{"formula": "francium copper fluoride FrCuF₃", "sg": "P4/mbm, no. 127", "xc": "r2SCAN", "electrons per atom (filled shells, Cu 3d)": 9.1, "band centre from the valence band top (filled shells, Cu 3d) [eV]": -1.44, "electrons per atom (filled shells, F 2p)": 5.7, "band centre from the valence band top (filled shells, F 2p) [eV]": -2.80}
{"formula": "Rb₂SnI₂Br₄", "sg": "I4/mmm, no. 139", "xc": "r2SCAN+rVV10", "electron density of states mass [m_e]": 0.30, "effective density of conduction states at 300 K [per cm³]": 4.1e+18, "distance to the next conduction band [eV]": 3.77, "hole mass [m_e]": 1.2, "hole density of states mass [m_e]": 3.1, "effective density of valence states at 300 K [per cm³]": 1.4e+20}
{"formula": "VPdAu intermetallic", "sg": "I4mm, no. 107", "xc": "r2SCAN", "mean Bader charge (V) [e]": 1.09, "mean Bader charge (Pd) [e]": -0.52, "mean Bader charge (Au) [e]": -0.56}
{"formula": "thallium thorium fluoride Tl₃ThF₇", "sg": "Cm, no. 8", "xc": "r2SCAN", "field gradient Vzz (Th) [×10²¹ V/m²]": 5.60, "field gradient's asymmetry (Th)": 0.48, "quadrupole coupling size (Th) [MHz]": 421, "highest NQR line (Th) [MHz]": 121}